First-principles data

CH3CH2I* → CH2CH2I* + H* on Mo(110) already carrying 5.3 × 10¹⁴ Br adatoms/cm², supercell area of 1.12 nm² | RPBE//rev-vdW-DF2 (remark: the layer rearranges into a higher form than its reference, and a lower one may exist; any barrier to entering the layer is left out; the saddle is mainly another motion than the bond's breaking; further bonds break past the saddle; the top lies below the separated reactants or products) | apparent activation energy relative to the gas-phase reactant 0.62 eV
HCHO* → HCO* + H* on Ru(0001) already carrying 5.9 × 10¹⁴ Cl adatoms/cm², supercell area of 1.02 nm² | RPBE//rev-vdW-DF2 (remark: any barrier to entering the layer is left out) | apparent activation energy relative to the gas-phase reactant 0.20 eV
CH3OH* dissociation to CH2OH* + H* on CH2CHCH2/Rh(211) with 2.8 CH2CHCH2 species/nm², supercell area of 1.07 nm² | RPBE//rev-vdW-DF2 (remark: any barrier to entering the layer is left out) | apparent activation energy relative to the gas-phase reactant 1.16 eV
the reaction HI* → H* + I* on Ir(111) precovered with 13.6 F per nm², 1.03 nm² cell | RPBE//rev-vdW-DF2 (remark: any barrier to entering the layer is left out) | apparent activation energy relative to the gas-phase reactant -0.21 eV